First-principles data

| crystal | space group | theory | result |
|---|---|---|---|
| AgTe | Pnma | r2SCAN+rVV10 | a-axis hole effective mass 0.87 m₀; b-axis hole effective mass 0.96 m₀; c-axis hole effective mass 2.4 m₀ |
| rhombohedral Mg2Al3TiS8 | R-3m | r²SCAN | hole eff. mass (ab plane) 18 m₀; c-axis hole effective mass 23 m₀ |
| triclinic K4GeSiSe6 | P1 | r2SCAN+rVV10 | hole mass 6° off [11−1] 1.9 m₀; hole mass 14° off [1−11] 4.4 m₀; hole mass 10° off [1−1−1] 11 m₀ |
| monoclinic Na3LiTh2Te6 | C2/m | r2SCAN+rVV10 | hole mass 8° off [101] 0.94 m₀; b-axis hole effective mass 1.6 m₀; hole mass 9° off [10−1] 1.7 m₀ |
| monoclinic germanium oxide | Cc | r²SCAN | c-axis hole effective mass 1.9 m₀ |
| Ag6OF4 | Cc | r²SCAN | m_h* (⊥ ab plane) 1.1 m₀; a-axis hole effective mass 9.3 m₀; b-axis hole effective mass 9.9 m₀ |
| tetragonal Ba2BiCoO6 | I4/mmm | r2SCAN+U | hole eff. mass (ab plane) 0.92 m₀; c-axis hole effective mass 0.53 m₀ |
| monoclinic MgMn4O8 | C2/m | r2SCAN+U | hole effective mass at 12° from the normal to the ab plane 1.6 m₀; b-axis hole effective mass 3.9 m₀; hole effective mass m_h* at 12° from [100] 40 m₀ |